Calculated properties

Bi2Ti4O11 (bismuth tetratitanate) (space group C2/m), (001) in-plane biaxial strain of +1%
functional: HSE06
calculated energy band gap: 3.56 eV
expt.: unstrained Bi2Ti4O11 (monoclinic, C2/c): optical gap = 3.24 eV (powder, UV-Vis diffuse reflectance)

SnC (tin carbide) (space group Imm2), constrained to the GeC lattice
functional: HSE06
calculated energy band gap: 0.00 eV

CoSnCl5F (space group P1)
functional: r2SCAN
calculated energy band gap: 1.60 eV

BeZnSe2 (space group P-4m2), +2% [001] uniaxial strain
functional: HSE06
calculated energy band gap: 3.43 eV

NiAu (space group R-3m)
functional: r²SCAN+rVV10
calculated energy band gap: 0.00 eV

Rb2K2BeAsP (space group R3m), -1% [11-20] uniaxial strain
functional: r²SCAN0
calculated energy band gap: 2.34 eV

ScNaS2 (space group R-3m)
functional: HSE06
calculated energy band gap: 2.29 eV

Hf2Al (space group I4/mcm)
functional: MS-B86bl
calculated energy band gap: 0.00 eV